DFT results

Li5YS4 (Immm) was studied in r²SCAN, where its bandgap (r2SCAN, SOC not included) equals 2.82 eV.

C10H6F2N4 (P-1) was studied in r²SCAN, where its bandgap (r2SCAN, SOC not included) equals 1.67 eV.

BaSe2S (P-42_1m) was studied in r²SCAN, where its bandgap (r2SCAN, SOC not included) equals 1.32 eV.

Within r²SCAN, Li2CaZrSe4 (P2/m) is found to have a bandgap (r2SCAN, SOC not included) of 0.91 eV.

Within r²SCAN, Ag2MgSiSe4 (I-42m) is found to have a bandgap (r2SCAN, SOC not included) of 1.28 eV.

Within r²SCAN, Cs2H4TeO6 (C2/c) is found to have a bandgap (r2SCAN, SOC not included) of 3.68 eV.

LaCuS2 (P2_1/c) was studied in r²SCAN, where its bandgap (r2SCAN, SOC not included) equals 1.54 eV.

Within r²SCAN, Al(OH)2At·2H2O (C2/c) is found to have a bandgap (r2SCAN, SOC not included) of 4.07 eV.

Within r²SCAN, Mg2SiSe4 (I-42m) is found to have a bandgap (r2SCAN, SOC not included) of 3.28 eV.

C7H15NaO7Te (P2_1) was studied in r²SCAN, where its bandgap (r2SCAN, SOC not included) equals 3.63 eV.

NaBaPaO4 (Imma) was studied in r²SCAN, where its bandgap (r2SCAN, SOC not included) equals 3.65 eV.

Within r²SCAN, Ca(NH2)2 (P2_1/c) is found to have a bandgap (r2SCAN, SOC not included) of 3.21 eV.

ThTa2O7 (C2/m) was studied in r²SCAN, where its bandgap (r2SCAN, SOC not included) equals 3.22 eV.

Within r²SCAN, Cs2Ru(NO)Cl5·2H2O (P2_1/c) is found to have a bandgap (r2SCAN, SOC not included) of 2.27 eV.

Within r²SCAN, RbSb2(PO4)(SO4)2 (P-1) is found to have a bandgap (r2SCAN, SOC not included) of 4.72 eV.

TlTaBr6 (C2/c) was studied in r²SCAN, where its bandgap (r2SCAN, SOC not included) equals 1.99 eV.

ReO3Cl (P2_1/c) was studied in r²SCAN, where its bandgap (r2SCAN, SOC not included) equals 4.01 eV.

Within r²SCAN, BeSb2 (C2/c) is found to have a bandgap (r2SCAN, SOC not included) of 0.32 eV.

Within r²SCAN, NaTl2PaS4 (P2/m) is found to have a bandgap (r2SCAN, SOC not included) of 1.10 eV.

Sr2InAlSe5 (Cmc21) was studied in r²SCAN, where its bandgap (r2SCAN, SOC not included) equals 1.81 eV.

CdP2 (I4_122) was studied in r²SCAN, where its bandgap (r2SCAN, SOC not included) equals 0.99 eV. Measurements on CdP2 (phase not stated) find a band gap of 2.02 eV.

Within r²SCAN, Lu2PoS2 (Immm) is found to have a bandgap (r2SCAN, SOC not included) of 1.66 eV.

Within r²SCAN, BaSbS2F (P-1) is found to have a bandgap (r2SCAN, SOC not included) of 1.95 eV.

Bi2ZnB2O7 (Pba2) was studied in r²SCAN, where its bandgap (r2SCAN, SOC not included) equals 2.96 eV. Measurements on Bi2ZnB2O7 (phase not stated) find a band gap of 3.03 eV.